First-principles data

Calculations on holes in Hf3SiO8 in I-42m with HSE06 + SOC yield a S at carrier concentration 1e+18 cm⁻³ and T = 900 K of 854 uV/K, a S at carrier concentration 1e+19 cm⁻³ and T = 900 K of 655 uV/K, a S at carrier concentration 1e+20 cm⁻³ and T = 900 K of 457 uV/K and a S at carrier concentration 1e+21 cm⁻³ and T = 900 K of 260 uV/K.

With HSE06 + SOC, we obtain for holes in PtSnSe in Pca21 a S at carrier concentration 1e+18 cm⁻³ and T = 900 K of 40 uV/K, a S at carrier concentration 1e+19 cm⁻³ and T = 900 K of 457 uV/K, a S at carrier concentration 1e+20 cm⁻³ and T = 900 K of 312 uV/K and a S at carrier concentration 1e+21 cm⁻³ and T = 900 K of 129 uV/K.

With r2SCAN + SOC, we obtain for electrons in ZrRhSb in F-43m (remark: The undoped crystal's own electrons and holes change the coefficient by 10 μV/K or more up to 10¹⁸ per cm³ at 900 K, and the second set's often at heavier doping and lower temperature too. Those values hang on the gap, and on giving electrons and holes the same relaxation time. HSE06 gives these bands a gap of 1.49 eV) a S at carrier concentration 1e+18 cm⁻³ and T = 900 K of -739 uV/K, a S at carrier concentration 1e+19 cm⁻³ and T = 900 K of -601 uV/K, a S at carrier concentration 1e+20 cm⁻³ and T = 900 K of -404 uV/K and a S at carrier concentration 1e+21 cm⁻³ and T = 900 K of -213 uV/K.

Calculations on holes in Sr2CaBi2 in P-3m1 with r2SCAN + SOC (remark: The undoped crystal's own electrons and holes change the coefficient by 10 μV/K or more up to 10¹⁸ per cm³ at 600 K and up to 10¹⁹ at 900 K, and the second set's often at heavier doping and lower temperature too. Those values hang on the gap, and on giving electrons and holes the same relaxation time. r2SCAN usually makes a gap too narrow. HSE06 gives these bands a gap of 0.32 eV) yield a S at carrier concentration 1e+18 cm⁻³ and T = 900 K of 0 uV/K, a S at carrier concentration 1e+19 cm⁻³ and T = 900 K of 288 uV/K, a S at carrier concentration 1e+20 cm⁻³ and T = 900 K of 185 uV/K and a S at carrier concentration 1e+21 cm⁻³ and T = 900 K of 61 uV/K.

Calculations on electrons in BaErCuS3 in Cmcm with HSE06 hybrid DFT yield a S at carrier concentration 1e+18 cm⁻³ and T = 900 K of -565 uV/K, a S at carrier concentration 1e+19 cm⁻³ and T = 900 K of -368 uV/K and a S at carrier concentration 1e+20 cm⁻³ and T = 900 K of -181 uV/K.

Calculations on electrons in SrWN3 in P1 with r2SCAN + SOC (remark: The undoped crystal's own electrons and holes change the coefficient by 10 μV/K or more up to 10¹⁸ per cm³ at 900 K, and the second set's often at heavier doping and lower temperature too. Those values hang on the gap, and on giving electrons and holes the same relaxation time. r2SCAN usually makes a gap too narrow. HSE06 gives these bands a gap of 1.92 eV) yield a S at carrier concentration 1e+18 cm⁻³ and T = 900 K of -681 uV/K, a S at carrier concentration 1e+19 cm⁻³ and T = 900 K of -518 uV/K, a S at carrier concentration 1e+20 cm⁻³ and T = 900 K of -320 uV/K and a S at carrier concentration 1e+21 cm⁻³ and T = 900 K of -127 uV/K.

Calculations on electrons in ScAl3N4 in Cm with r2SCAN + SOC yield a S at carrier concentration 1e+18 cm⁻³ and T = 900 K of -681 uV/K, a S at carrier concentration 1e+19 cm⁻³ and T = 900 K of -486 uV/K, a S at carrier concentration 1e+20 cm⁻³ and T = 900 K of -306 uV/K and a S at carrier concentration 1e+21 cm⁻³ and T = 900 K of -164 uV/K.

With HSE06 + SOC, we obtain for electrons in Ca4PdO6 in R-3c a S at carrier concentration 1e+18 cm⁻³ and T = 900 K of -825 uV/K, a S at carrier concentration 1e+19 cm⁻³ and T = 900 K of -627 uV/K, a S at carrier concentration 1e+20 cm⁻³ and T = 900 K of -428 uV/K and a S at carrier concentration 1e+21 cm⁻³ and T = 900 K of -233 uV/K.